Relaxed structures from a DFT study of In on Si's site near the interface of amorphous SiO2 on amorphous InGaZnO4

They can include metastable forms and reference structures, such as a clean host or a free molecule. Learned potentials proposed many of the starting structures, and made any amorphous part.

A periodic cell (Ga20In21O150Si34Zn20, net moment 1 μB), relaxed in r2SCAN:
245
Lattice="11 0 0 0 11 0 0 0 26.3236" pbc="T T T"
Si 9.46 10.064 0.011
O 7.777 9.967 0.13
O 10.014 0.528 0.196
O 6.803 4.842 0.264
Zn 9.024 2.059 0.454
O 1.583 7.544 0.512
O 4.212 4.218 0.641
Zn 0.424 5.901 0.594
Ga 6.409 0.054 0.79
O 7.024 1.752 0.798
O 2.142 2.527 0.751
O 2.291 10.479 0.856
In 5.386 6.094 1.092
O 9.543 6.162 1.054
O 6.606 7.765 1.171
O 10.091 9.09 1.171
In 8.601 7.737 1.869
Ga 0.947 8.74 1.942
O 9.117 3.278 1.978
Zn 2.821 4.009 2.102
In 1.912 1.034 2.212
O 1 4.813 2.208
O 6.004 10.695 2.524
O 4.31 5.496 2.787
Zn 4.557 9.391 2.752
Zn 7.746 2.359 2.92
Ga 10.651 3.645 2.852
O 2.715 8.494 2.886
O 5.909 2.887 3.111
O 10.986 7.536 3.126
O 0.738 10.305 3.109
O 0.421 2.052 3.305
O 3.494 10.981 3.42
O 3.084 2.601 3.463
O 8.136 8.582 3.7
Ga 5.548 4.528 3.856
O 6.987 5.662 3.913
Zn 3.628 7.051 3.885
Zn 7.388 10.318 3.891
Zn 0.734 5.941 3.957
O 8.476 0.937 4.08
In 5.025 1.247 4.056
Ga 2.192 9.913 4.206
O 5.117 8.249 4.337
O 10.317 4.535 4.495
In 10.553 0.664 4.606
In 9.916 8.184 4.801
Zn 6.814 7.412 4.92
O 2.365 6.128 4.961
Ga 2.497 2.22 5.182
In 8.363 4.907 5.349
O 6.176 10.948 5.312
O 1.658 0.583 5.411
O 4.712 4.609 5.49
O 7.142 3.223 5.636
O 2.564 9.025 5.733
O 10.451 9.902 5.713
O 4.182 1.877 5.927
O 8.564 6.934 5.85
Zn 5.036 9.351 6.012
O 0.145 7.022 6.112
In 7.838 1.306 6.295
O 10.007 1.888 6.274
O 1.805 3.566 6.288
Ga 3.098 4.987 6.32
Zn 10.817 3.665 6.357
Ga 1.83 7.552 6.565
Ga 5.597 3.571 6.797
O 6.206 7.977 6.969
O 9.393 4.783 7.289
In 1.953 10.512 7.275
O 2.951 6.403 7.467
Ga 9.934 6.638 7.501
O 8.104 10.582 7.478
O 6.071 1.863 7.633
Zn 9.973 9.892 7.601
O 4.207 10.163 7.575
Ga 4.459 0.986 7.681
O 6.53 4.966 7.737
O 3.939 3.918 7.914
Ga 7.487 8.896 7.907
O 2.699 1.271 8.233
O 1.53 8.645 8.209
Zn 10.282 1.675 8.331
O 9.186 8.172 8.254
O 0.257 0.026 8.45
O 8.437 2.259 8.448
Zn 5.672 6.652 8.42
Ga 2.337 3.041 8.464
Ga 7.917 4.058 8.621
O 0.499 3.263 8.734
O 0.308 6.181 8.774
Ga 6.794 1.479 9.396
In 2.25 6.966 9.423
O 4.32 7.637 9.498
O 6.815 9.098 9.623
O 4.998 0.715 9.699
Ga 10.736 4.695 9.656
Zn 4.801 4.11 9.848
In 4.728 9.616 9.76
O 6.584 3.308 9.943
O 8.909 4.92 9.939
Zn 0.88 9.644 9.978
O 3.087 3.043 10.248
O 6.266 6.135 10.46
O 3.455 5.563 10.586
O 2.801 10.118 10.731
O 7.646 0.702 10.833
In 8.333 9.649 10.922
O 10.288 10.332 10.862
In 3.111 1.126 10.959
O 1.357 8.005 11.098
Ga 7.904 5.849 11.247
O 0.506 4.978 11.316
Ga 4.751 6.733 11.334
O 9.742 2.516 11.42
Zn 2.329 4.271 11.53
O 8.955 7.299 11.676
Ga 10.55 0.898 11.831
In 7.712 2.645 11.813
O 1.246 1.605 11.956
O 4.738 8.513 12.028
O 5.684 2.493 12.348
In 0.118 6.907 12.356
Zn 10.548 3.834 12.608
O 7.597 4.627 12.594
In 2.674 8.939 12.718
O 7.571 9.486 12.854
O 3.579 1.085 13.038
O 4.551 5.709 13.067
O 9.905 0.059 13.419
O 2.174 6.861 13.386
Si 5.079 1.514 13.526
O 2.431 4.159 13.454
Ga 5.741 9.185 13.516
Zn 8.507 7.9 13.555
O 5.907 0.118 13.659
O 10.236 5.494 13.651
O 10.404 8.398 13.707
O 1.359 10.184 13.745
Zn 7.887 0.201 13.798
In 5.929 4.193 13.883
Si 3.098 5.613 13.883
In 1.88 2.012 13.978
O 8.195 2.105 14.023
O 10.839 2.684 14.139
Si 10.829 9.898 14.144
O 6.613 7.703 14.341
O 4.059 9.187 14.494
O 5.065 2.507 14.774
Si 9.45 2.555 14.978
Si 9.754 5.459 15.194
O 8.638 6.649 15.39
O 9.088 4.034 15.547
O 6.358 5.259 15.521
O 3.419 5.617 15.468
Si 6.98 6.702 15.579
O 10.399 10.044 15.717
O 2.102 1.999 15.956
O 0.025 5.713 16.144
Si 4.035 9.649 16.065
O 9.711 1.56 16.222
O 5.381 10.522 16.265
O 7.904 10.75 16.396
O 2.737 10.497 16.487
Si 9.505 0.014 16.644
O 4.409 3.685 17.021
Si 3.591 5.051 16.98
O 6.611 7.396 16.984
Si 2.463 0.981 17.122
O 4.168 8.404 17.073
Si 6.522 0.124 17.211
O 6.31 1.718 17.386
O 2.094 4.858 17.587
Si 0.607 5.487 17.622
Si 5.226 7.444 17.827
Si 4.967 2.483 17.916
O 4.44 6.048 17.94
O 3.78 1.385 18
O 1.253 0.903 18.192
O 9.887 10.778 18.187
O 0.679 6.959 18.294
O 10.612 4.548 18.49
O 6.533 10.432 18.673
Si 10.915 0.706 19.044
O 10.102 2.08 19.303
O 5.727 7.979 19.275
O 5.369 3.089 19.372
O 2.705 8.081 19.612
Si 1.256 7.361 19.731
Si 10.37 3.591 19.768
Si 5.973 9.483 19.849
O 3.148 3.993 20.436
O 4.492 9.91 20.374
O 0.287 0.032 20.456
O 0.257 8.4 20.459
Si 4.735 3.83 20.643
O 1.422 6.041 20.645
O 0.68 3.538 20.707
O 9.14 4.148 20.682
O 5.289 5.343 20.871
Si 3.422 8.815 20.875
Si 1.824 4.563 21.132
O 6.94 9.508 21.133
Si 0.684 9.724 21.299
O 2.263 9.624 21.66
O 4.071 7.63 21.793
O 5.007 2.975 21.98
Si 5.061 6.385 22.084
O 6.22 0.703 22.303
Si 8.827 3.955 22.258
O 6.513 6.961 22.429
O 7.591 2.962 22.459
Si 6.874 10.261 22.588
O 2.009 4.652 22.743
O 10.924 9.755 22.703
Si 6.178 2.229 22.81
O 8.984 7.953 22.805
O 10.192 3.481 22.99
O 8.487 5.358 23.036
O 8.422 10.516 23.044
Si 7.89 6.853 23.225
O 4.456 5.544 23.37
Si 9.524 9.386 23.367
O 6.116 9.412 23.718
Si 2.996 5.089 23.932
O 5.855 2.235 24.371
Si 10.556 3.57 24.564
O 2.413 6.395 24.712
O 0.761 2.514 24.814
O 7.608 6.969 24.832
O 3.095 3.738 24.897
O 2.84 9.165 25.047
O 9.79 9.294 24.951
O 2.984 0.985 25.12
O 10.858 5.046 25.196
O 9.102 3.264 25.29
Si 2.238 2.411 25.465
In 6.211 8.533 25.529
Si 2.77 7.655 25.686
In 8.637 5.305 25.779
Si 3.241 10.537 25.873
In 5.84 3.133 26.113
O 4.325 7.414 26.164
O 4.873 10.386 26.243

A periodic cell (Ga20In21O150Si34Zn20, charge +1), relaxed in r2SCAN:
245
Lattice="11 0 0 0 11 0 0 0 26.3236" pbc="T T T"
Si 9.441 10.056 0.033
O 4.807 10.342 0.001
O 7.757 9.931 0.163
O 9.973 0.519 0.296
O 6.841 4.804 0.27
Zn 8.963 2.056 0.415
O 1.593 7.51 0.519
Zn 0.426 5.886 0.592
O 2.134 2.49 0.722
O 4.262 4.215 0.688
Ga 6.385 0.048 0.78
O 6.984 1.753 0.807
O 2.19 10.407 0.849
In 5.343 6.007 1.067
O 9.544 6.152 1.075
O 6.523 7.739 1.199
O 10.082 9.059 1.17
In 8.527 7.732 1.808
Ga 0.977 8.768 1.889
O 9.149 3.252 1.972
Zn 2.888 3.979 2.027
In 1.899 1.024 2.189
O 1.037 4.784 2.198
O 6.021 10.701 2.538
Zn 4.587 9.383 2.708
Ga 10.679 3.636 2.844
Zn 7.747 2.358 2.88
O 4.326 5.572 2.869
O 2.768 8.506 2.884
O 0.09 7.546 3.125
O 0.742 10.3 3.124
O 5.948 2.899 3.195
O 0.452 2.056 3.342
O 3.498 10.984 3.39
O 3.103 2.596 3.455
O 8.156 8.576 3.676
Ga 5.547 4.561 3.859
O 7.012 5.671 3.948
Zn 0.817 5.927 3.887
Zn 3.665 7.079 3.909
Zn 7.419 10.319 3.874
In 5.025 1.245 4.044
O 8.484 0.955 4.093
Ga 2.217 9.899 4.186
O 5.156 8.287 4.37
O 10.359 4.54 4.494
In 10.564 0.655 4.6
In 9.957 8.17 4.745
Zn 6.848 7.426 4.912
O 2.376 6.168 5.004
Ga 2.498 2.216 5.162
In 8.407 4.915 5.334
O 6.206 10.952 5.314
O 1.659 0.578 5.426
O 4.737 4.604 5.516
O 7.202 3.246 5.713
O 2.579 9.035 5.736
O 10.377 9.906 5.699
O 8.588 6.953 5.849
O 4.174 1.845 5.929
Zn 5.066 9.371 6.019
O 0.147 7.065 6.134
In 7.836 1.297 6.282
O 10.021 1.887 6.298
O 1.828 3.56 6.303
Zn 10.838 3.679 6.342
Ga 3.123 4.984 6.332
Ga 1.859 7.534 6.534
Ga 5.638 3.591 6.815
O 6.234 7.992 6.98
O 9.412 4.801 7.302
In 1.988 10.514 7.27
O 2.974 6.407 7.481
Ga 9.942 6.665 7.506
O 6.088 1.872 7.647
Zn 9.972 9.899 7.58
O 4.244 10.17 7.58
O 8.1 10.627 7.552
Ga 4.476 1 7.673
O 6.528 4.979 7.795
O 3.958 3.91 7.922
Ga 7.498 8.921 7.931
O 1.552 8.666 8.222
O 2.719 1.257 8.28
Zn 10.295 1.684 8.318
O 9.195 8.195 8.28
O 0.263 0.028 8.449
Zn 5.676 6.673 8.428
O 8.467 2.276 8.493
Ga 2.35 3.042 8.455
Ga 7.945 4.075 8.622
O 0.513 3.264 8.742
O 0.316 6.2 8.783
Ga 6.822 1.469 9.402
In 2.26 6.971 9.418
O 4.329 7.651 9.507
Ga 10.748 4.705 9.648
O 5.03 0.712 9.72
O 6.825 9.09 9.65
Zn 4.824 4.127 9.829
In 4.743 9.624 9.776
Zn 0.883 9.629 9.947
O 6.603 3.294 9.969
O 8.922 4.934 9.956
O 3.107 3.057 10.248
O 6.262 6.133 10.474
O 3.458 5.578 10.585
O 2.8 10.118 10.728
O 10.306 10.332 10.836
O 7.672 0.698 10.868
In 3.106 1.128 10.918
In 8.362 9.596 10.939
O 1.351 8.023 11.094
Ga 7.908 5.875 11.243
O 0.515 4.986 11.314
Ga 4.748 6.745 11.338
O 9.77 2.525 11.41
Zn 2.343 4.279 11.523
O 8.943 7.34 11.676
Ga 10.564 0.899 11.814
In 7.748 2.677 11.81
O 1.256 1.605 11.943
O 4.74 8.524 12.04
O 5.719 2.509 12.38
In 0.133 6.912 12.361
Zn 10.584 3.838 12.608
O 7.61 4.652 12.596
In 2.675 8.961 12.721
O 7.572 9.488 12.878
O 3.592 1.081 13.005
O 4.546 5.714 13.066
O 9.896 0.053 13.384
O 2.421 4.163 13.448
O 2.176 6.87 13.379
Si 5.077 1.501 13.518
Ga 5.73 9.18 13.54
O 10.23 5.499 13.633
Zn 8.512 7.902 13.586
O 5.913 0.12 13.679
O 10.408 8.406 13.698
O 1.352 10.209 13.743
Zn 7.893 0.211 13.784
In 5.939 4.234 13.863
Si 3.091 5.614 13.886
In 1.883 1.998 13.961
O 8.197 2.109 14.008
O 10.84 2.677 14.13
Si 10.824 9.908 14.14
O 6.611 7.692 14.339
O 4.051 9.199 14.503
O 5.047 2.541 14.737
Si 9.449 2.558 14.973
Si 9.76 5.461 15.183
O 8.641 6.655 15.377
O 9.083 4.039 15.526
O 6.369 5.252 15.524
O 3.424 5.613 15.465
Si 6.983 6.7 15.59
O 10.372 10.055 15.7
O 2.157 1.991 15.929
O 0.037 5.705 16.118
Si 4.025 9.645 16.085
O 9.701 1.561 16.212
O 5.37 10.52 16.278
O 7.889 10.755 16.404
O 2.725 10.488 16.508
Si 9.489 0.019 16.649
O 4.409 3.673 17.008
Si 3.588 5.044 16.981
O 6.61 7.392 16.988
Si 2.462 0.982 17.126
O 4.165 8.386 17.069
Si 6.51 0.121 17.232
O 6.292 1.717 17.388
O 2.089 4.855 17.577
Si 0.604 5.493 17.611
Si 5.223 7.436 17.839
Si 4.958 2.486 17.936
O 4.447 6.033 17.938
O 3.767 1.39 18.015
O 1.221 0.946 18.154
O 9.883 10.781 18.184
O 0.674 6.977 18.253
O 10.595 4.556 18.464
O 6.522 10.431 18.691
Si 10.901 0.728 19.038
O 10.071 2.092 19.285
O 5.725 7.976 19.279
O 5.36 3.103 19.38
O 2.692 8.073 19.604
Si 1.231 7.375 19.704
Si 10.357 3.603 19.751
Si 5.957 9.479 19.868
O 0.304 0.055 20.439
O 3.154 4.045 20.43
O 0.234 8.425 20.418
O 4.469 9.9 20.371
O 1.362 6.042 20.599
O 0.685 3.526 20.659
Si 4.734 3.848 20.659
O 9.142 4.174 20.673
O 5.322 5.349 20.89
Si 3.402 8.801 20.877
Si 1.801 4.579 21.102
O 6.908 9.494 21.162
Si 0.667 9.733 21.281
O 2.24 9.607 21.659
O 4.054 7.617 21.791
O 4.988 2.977 21.988
Si 5.045 6.377 22.106
Si 8.816 3.968 22.247
O 6.2 0.709 22.289
O 7.576 2.974 22.427
O 6.477 6.973 22.506
Si 6.844 10.27 22.609
O 1.95 4.682 22.708
O 10.89 9.77 22.675
Si 6.173 2.233 22.807
O 8.963 7.966 22.827
O 10.182 3.483 22.972
O 8.477 5.365 23.039
O 8.393 10.528 23.056
Si 7.881 6.858 23.255
O 4.414 5.515 23.362
Si 9.504 9.407 23.368
O 6.083 9.452 23.762
Si 2.955 5.033 23.91
O 5.893 2.22 24.375
Si 10.537 3.527 24.549
O 2.377 6.322 24.731
O 0.71 2.446 24.817
O 3.04 3.642 24.786
O 7.627 6.977 24.869
O 2.816 9.112 25.042
O 9.795 9.346 24.951
O 2.939 0.914 25.122
O 10.835 4.997 25.216
O 9.075 3.227 25.255
Si 2.21 2.362 25.428
In 6.164 8.491 25.534
Si 2.761 7.595 25.67
In 8.645 5.276 25.783
Si 3.186 10.477 25.883
In 5.759 3.146 26.105
O 4.321 7.366 26.123

A periodic cell (Ga20In21O150Si34Zn20, net moment 1 μB), relaxed in r2SCAN:
245
Lattice="11 0 0 0 11 0 0 0 26.3236" pbc="T T T"
O 10.087 0.525 0.117
O 7.824 9.989 0.117
O 6.573 4.81 0.186
Zn 9.088 2.044 0.403
O 1.582 7.565 0.534
Zn 0.412 5.902 0.563
O 2.013 2.63 0.744
Ga 6.459 0.059 0.811
O 7.126 1.739 0.82
O 2.433 10.554 0.915
O 9.514 6.123 1.04
O 4.309 2.867 1.247
In 5.501 6.192 1.24
O 6.733 7.797 1.155
O 10.136 9.116 1.157
O 9.112 3.313 1.911
In 8.711 7.75 1.902
Ga 0.93 8.736 1.974
In 1.951 1.087 2.232
Zn 2.82 3.988 2.177
O 0.997 4.841 2.216
O 5.965 10.687 2.518
O 4.24 5.442 2.691
Zn 7.748 2.328 2.82
Ga 10.637 3.656 2.811
Zn 4.49 9.423 2.76
O 2.662 8.498 2.916
O 10.897 7.539 3.124
O 0.728 10.322 3.106
O 0.365 2.039 3.248
O 5.927 2.873 3.164
O 3.47 10.984 3.492
O 3.012 2.603 3.574
O 8.117 8.603 3.696
Ga 5.481 4.514 3.837
O 6.911 5.666 3.826
Zn 3.578 7.033 3.87
Zn 7.351 10.328 3.885
Zn 0.686 5.945 3.952
O 8.445 0.948 4.061
In 4.995 1.259 4.074
Ga 2.144 9.931 4.243
O 5.073 8.231 4.311
O 10.275 4.526 4.469
In 10.521 0.672 4.581
In 9.863 8.19 4.839
Zn 6.775 7.42 4.878
O 2.32 6.117 4.956
Ga 2.47 2.203 5.279
In 8.314 4.902 5.298
O 6.147 10.947 5.316
O 1.613 0.578 5.453
O 4.674 4.62 5.479
O 7.107 3.238 5.652
O 10.435 9.912 5.705
O 8.493 6.911 5.805
O 2.539 9.02 5.751
O 4.175 1.887 5.97
Zn 5.001 9.345 6.006
O 0.103 7.014 6.115
In 7.813 1.312 6.287
O 9.98 1.887 6.261
O 1.764 3.571 6.345
Zn 10.77 3.67 6.332
Ga 3.062 4.992 6.324
Ga 1.789 7.551 6.572
Ga 5.558 3.571 6.8
O 6.176 7.988 6.964
O 9.356 4.785 7.264
In 1.942 10.504 7.308
O 2.924 6.412 7.464
Ga 9.917 6.612 7.52
O 8.089 10.585 7.468
O 6.061 1.862 7.644
Zn 9.956 9.898 7.595
O 4.185 10.16 7.586
Ga 4.452 0.981 7.713
O 6.492 4.967 7.743
O 3.914 3.93 7.915
Ga 7.462 8.902 7.897
O 2.684 1.275 8.249
O 9.161 8.163 8.213
O 1.492 8.635 8.221
Zn 10.267 1.678 8.326
O 8.426 2.268 8.445
Zn 5.651 6.657 8.412
O 0.234 0.023 8.459
Ga 2.312 3.048 8.474
Ga 7.896 4.066 8.608
O 0.477 3.245 8.774
O 0.294 6.161 8.778
Ga 6.791 1.489 9.397
In 2.237 6.963 9.427
O 4.306 7.639 9.497
O 6.811 9.105 9.622
O 4.991 0.714 9.708
Ga 10.721 4.681 9.678
Zn 4.794 4.115 9.846
In 4.722 9.614 9.775
O 6.576 3.315 9.946
O 8.893 4.931 9.926
Zn 0.862 9.643 9.994
O 3.082 3.048 10.252
O 6.261 6.146 10.459
O 3.446 5.566 10.588
O 2.789 10.12 10.733
O 7.642 0.711 10.831
In 8.321 9.664 10.928
O 10.279 10.337 10.88
In 3.097 1.129 10.961
O 1.351 8.004 11.104
Ga 7.898 5.855 11.245
O 0.499 4.982 11.328
Ga 4.746 6.735 11.333
O 9.738 2.525 11.43
Zn 2.323 4.272 11.535
O 8.954 7.303 11.677
Ga 10.545 0.906 11.845
In 7.709 2.649 11.817
O 1.241 1.612 11.967
O 4.739 8.521 12.023
O 5.684 2.498 12.35
In 0.116 6.911 12.366
Zn 10.543 3.84 12.623
O 7.597 4.633 12.593
In 2.674 8.941 12.721
O 7.574 9.498 12.864
O 3.577 1.087 13.037
O 4.553 5.713 13.062
O 9.904 0.067 13.436
O 2.178 6.865 13.392
Si 5.076 1.518 13.526
O 2.432 4.163 13.458
Ga 5.745 9.189 13.515
Zn 8.509 7.906 13.553
O 5.907 0.125 13.663
O 10.235 5.501 13.659
O 10.403 8.405 13.715
O 1.361 10.188 13.744
Zn 7.887 0.207 13.833
In 5.93 4.197 13.884
Si 3.103 5.616 13.883
In 1.884 2.018 13.988
O 8.197 2.117 14.036
O 10.843 2.691 14.149
Si 10.834 9.904 14.152
O 6.618 7.698 14.33
O 4.066 9.187 14.491
O 5.056 2.513 14.772
Si 9.454 2.565 14.99
Si 9.763 5.47 15.205
O 8.646 6.659 15.399
O 6.371 5.26 15.52
O 3.442 5.613 15.464
O 9.099 4.044 15.563
Si 6.988 6.704 15.575
O 10.42 10.053 15.729
O 2.102 2.002 15.966
O 0.043 5.725 16.143
Si 4.044 9.648 16.063
O 9.719 1.57 16.233
O 5.396 10.512 16.264
O 7.919 10.754 16.379
O 2.75 10.501 16.481
Si 9.519 0.023 16.65
O 4.437 3.681 17.022
Si 3.615 5.044 16.974
O 6.614 7.405 16.974
Si 2.472 0.98 17.127
O 4.169 8.4 17.068
Si 6.538 0.118 17.206
O 6.321 1.71 17.386
O 2.118 4.842 17.573
Si 0.638 5.484 17.615
Si 5.231 7.444 17.821
Si 4.982 2.478 17.923
O 4.454 6.045 17.936
O 3.79 1.385 18.002
O 1.267 0.883 18.2
O 9.886 10.79 18.197
O 0.724 6.949 18.295
O 10.647 4.54 18.477
O 6.565 10.421 18.663
Si 10.927 0.703 19.056
O 10.137 2.087 19.321
O 5.738 7.974 19.266
O 5.385 3.08 19.379
O 2.74 8.095 19.6
Si 1.302 7.356 19.731
Si 10.412 3.603 19.769
Si 6.004 9.474 19.84
O 4.53 9.918 20.371
O 0.289 0.021 20.466
O 3.182 3.967 20.49
O 0.293 8.39 20.451
O 0.715 3.558 20.717
Si 4.773 3.822 20.662
O 9.182 4.185 20.662
O 1.488 6.047 20.655
O 5.313 5.344 20.866
Si 3.455 8.825 20.867
O 6.982 9.478 21.113
Si 1.862 4.57 21.168
Si 0.711 9.713 21.297
O 2.293 9.635 21.648
O 4.098 7.638 21.783
O 5.083 2.974 21.995
Si 5.089 6.394 22.073
Si 8.86 3.949 22.23
O 6.254 0.668 22.27
O 7.682 2.882 22.375
O 6.54 6.975 22.409
Si 6.912 10.229 22.569
O 10.959 9.712 22.706
Si 6.265 2.194 22.779
O 2.042 4.676 22.783
O 9.016 7.902 22.815
O 10.234 3.525 22.971
O 8.442 5.312 23.027
O 8.46 10.474 23.028
Si 7.899 6.821 23.226
O 4.492 5.564 23.367
Si 9.556 9.341 23.359
O 6.149 9.385 23.7
Si 3.044 5.123 23.962
O 6.024 2.204 24.349
Si 10.595 3.635 24.542
O 2.486 6.438 24.748
O 0.817 2.583 24.76
O 7.603 6.929 24.833
O 9.811 9.25 24.945
O 3.181 3.804 24.971
O 2.894 9.201 25.112
O 3.035 1.057 25.164
O 10.882 5.099 25.176
O 9.14 3.296 25.272
Si 2.265 2.484 25.469
In 6.264 8.547 25.526
Si 2.808 7.687 25.75
In 8.524 5.242 25.834
Si 3.321 10.596 25.896
In 5.743 2.992 26.113
O 4.962 10.424 26.189
O 4.35 7.434 26.286
Si 9.501 10.068 26.303

A periodic cell (Ga20In21O150Si34Zn20, charge -1), relaxed in r2SCAN:
245
Lattice="11 0 0 0 11 0 0 0 26.3236" pbc="T T T"
Si 9.422 10.049 0.044
O 7.737 9.935 0.161
O 9.954 0.515 0.253
O 6.833 4.795 0.304
Zn 8.942 2.049 0.415
O 1.578 7.521 0.531
Zn 0.433 5.874 0.597
O 2.12 2.49 0.707
O 4.231 4.251 0.664
Ga 6.369 0.052 0.791
O 6.966 1.754 0.808
O 2.21 10.435 0.856
In 5.322 5.995 1.099
O 9.559 6.159 1.081
O 6.545 7.71 1.206
O 10.062 9.065 1.188
O 9.139 3.274 1.948
In 8.541 7.712 1.855
Ga 0.953 8.756 1.93
Zn 2.901 3.998 2.029
In 1.904 1.041 2.2
O 1.031 4.793 2.205
O 6.002 10.695 2.539
Ga 10.663 3.647 2.835
Zn 4.567 9.382 2.757
Zn 7.739 2.386 2.879
O 4.309 5.587 2.9
O 2.726 8.512 2.899
O 0.04 7.545 3.147
O 0.725 10.312 3.123
O 5.933 2.909 3.199
O 0.437 2.066 3.327
O 3.488 10.991 3.411
O 3.088 2.603 3.457
O 8.136 8.58 3.695
Ga 5.528 4.572 3.872
Zn 0.8 5.932 3.903
Zn 3.635 7.089 3.934
Zn 7.411 10.333 3.879
O 7.001 5.674 3.952
O 8.473 0.969 4.066
In 5.019 1.256 4.059
Ga 2.194 9.918 4.2
O 5.126 8.304 4.39
O 10.336 4.551 4.487
In 10.541 0.672 4.593
In 9.928 8.176 4.785
Zn 6.818 7.431 4.921
O 2.347 6.169 5.029
Ga 2.48 2.22 5.163
O 6.213 10.98 5.323
O 1.634 0.585 5.423
In 8.389 4.928 5.352
O 4.719 4.604 5.533
O 7.185 3.258 5.718
O 2.522 9.044 5.748
O 10.312 9.934 5.705
O 4.149 1.845 5.933
O 8.566 6.955 5.878
Zn 5.074 9.393 6.031
O 0.13 7.081 6.163
In 7.837 1.31 6.284
O 10.007 1.904 6.275
O 1.809 3.562 6.303
Zn 10.82 3.682 6.332
Ga 3.101 4.986 6.342
Ga 1.841 7.539 6.568
Ga 5.626 3.599 6.829
O 6.209 7.996 7.005
O 9.408 4.803 7.315
In 1.953 10.52 7.281
O 2.951 6.396 7.505
Ga 9.919 6.673 7.522
O 6.064 1.878 7.643
Zn 9.941 9.925 7.601
O 4.213 10.176 7.585
O 8.058 10.639 7.582
Ga 4.453 1.005 7.68
O 6.524 4.989 7.797
O 3.942 3.91 7.94
Ga 7.479 8.919 7.939
O 1.56 8.66 8.244
O 2.699 1.264 8.28
Zn 10.293 1.695 8.315
O 9.177 8.206 8.297
O 0.249 0.033 8.446
Zn 5.673 6.675 8.445
O 8.45 2.272 8.471
Ga 2.34 3.042 8.479
Ga 7.932 4.067 8.628
O 0.509 3.272 8.761
O 0.291 6.215 8.812
Ga 6.823 1.463 9.383
In 2.249 6.971 9.442
O 4.32 7.644 9.53
O 5.014 0.715 9.714
Ga 10.738 4.708 9.661
O 6.801 9.076 9.66
In 4.722 9.627 9.755
Zn 4.813 4.11 9.854
O 6.592 3.295 9.957
O 8.911 4.913 9.969
Zn 0.885 9.638 9.969
O 3.095 3.049 10.272
O 6.263 6.131 10.494
O 3.454 5.569 10.61
O 7.656 0.695 10.847
O 2.806 10.119 10.754
In 8.342 9.637 10.917
O 10.299 10.317 10.873
In 3.123 1.127 10.96
O 1.361 8.009 11.126
O 0.509 4.975 11.33
Ga 7.904 5.848 11.267
O 9.743 2.506 11.437
Ga 4.747 6.738 11.354
Zn 2.333 4.273 11.547
O 8.957 7.299 11.691
Ga 10.554 0.889 11.83
In 7.709 2.653 11.8
O 1.25 1.594 11.968
O 4.731 8.506 12.064
O 5.69 2.49 12.371
In 0.118 6.902 12.365
Zn 10.553 3.824 12.613
O 7.596 4.625 12.614
In 2.67 8.941 12.73
O 7.566 9.482 12.852
O 3.582 1.083 13.051
O 4.549 5.705 13.093
O 9.91 0.055 13.425
O 2.17 6.857 13.411
Si 5.08 1.512 13.546
O 2.428 4.155 13.475
Ga 5.739 9.185 13.534
O 10.216 5.486 13.646
Zn 8.506 7.905 13.564
O 5.908 0.115 13.683
Zn 7.89 0.209 13.746
O 10.403 8.392 13.723
O 1.36 10.179 13.777
In 5.93 4.189 13.895
Si 3.095 5.609 13.904
In 1.879 2.002 13.987
O 8.195 2.1 14.026
O 10.841 2.683 14.156
Si 10.826 9.893 14.16
O 6.624 7.715 14.371
O 4.059 9.194 14.518
O 5.063 2.505 14.793
Si 9.447 2.546 14.984
Si 9.749 5.447 15.191
O 8.642 6.64 15.412
O 6.354 5.262 15.533
O 3.415 5.619 15.49
O 9.081 4.024 15.554
Si 6.985 6.7 15.6
O 10.379 10.037 15.728
O 2.1 1.983 15.967
O 0.041 5.69 16.116
Si 4.035 9.647 16.088
O 9.701 1.551 16.23
O 5.373 10.528 16.301
O 2.733 10.485 16.521
O 7.894 10.741 16.45
Si 9.494 0.008 16.663
O 4.395 3.683 17.039
Si 3.588 5.056 17.001
O 6.62 7.386 17.011
Si 2.46 0.976 17.141
O 4.175 8.393 17.084
Si 6.512 0.127 17.251
O 6.303 1.723 17.415
O 2.089 4.877 17.609
Si 0.599 5.5 17.609
Si 5.232 7.44 17.849
Si 4.958 2.488 17.941
O 3.775 1.386 18.02
O 4.446 6.044 17.961
O 1.254 0.905 18.214
O 0.65 6.994 18.238
O 9.896 10.772 18.202
O 10.594 4.565 18.469
O 6.51 10.445 18.719
Si 10.909 0.716 19.058
O 10.089 2.091 19.282
O 5.722 7.983 19.294
O 5.354 3.098 19.393
O 2.672 8.092 19.593
Si 10.362 3.603 19.749
Si 1.215 7.387 19.686
Si 5.947 9.485 19.886
O 0.218 8.427 20.415
O 4.455 9.9 20.388
O 0.268 0.054 20.48
O 3.153 4.05 20.453
O 1.355 6.047 20.564
O 0.688 3.535 20.661
Si 4.734 3.841 20.672
O 9.139 4.161 20.662
O 5.325 5.341 20.899
Si 3.386 8.798 20.877
Si 1.795 4.598 21.104
O 6.895 9.501 21.179
Si 0.647 9.724 21.3
O 2.224 9.599 21.663
O 4.033 7.603 21.777
O 4.987 2.966 21.995
Si 5.031 6.37 22.113
Si 8.809 3.956 22.239
O 6.185 0.7 22.337
O 7.579 2.946 22.399
O 6.455 6.977 22.515
Si 6.84 10.262 22.636
O 1.921 4.747 22.702
O 10.884 9.732 22.699
Si 6.173 2.235 22.829
O 8.94 7.953 22.828
O 10.176 3.487 22.968
O 8.45 5.358 22.995
O 8.397 10.52 23.061
Si 7.861 6.84 23.263
O 4.392 5.51 23.36
Si 9.489 9.383 23.388
O 6.098 9.423 23.781
Si 2.932 5.038 23.921
O 5.914 2.279 24.392
Si 10.519 3.523 24.554
O 2.996 3.623 24.734
O 0.68 2.425 24.811
O 2.38 6.33 24.753
O 7.618 6.943 24.871
O 2.804 9.118 25.05
O 9.767 9.308 24.968
O 2.925 0.914 25.098
O 9.053 3.224 25.242
O 10.835 4.983 25.221
Si 2.187 2.357 25.417
In 6.175 8.479 25.571
Si 2.757 7.607 25.697
In 8.633 5.252 25.837
Si 3.186 10.49 25.882
In 5.712 3.155 26.152
O 4.314 7.388 26.155
O 4.811 10.36 26.293
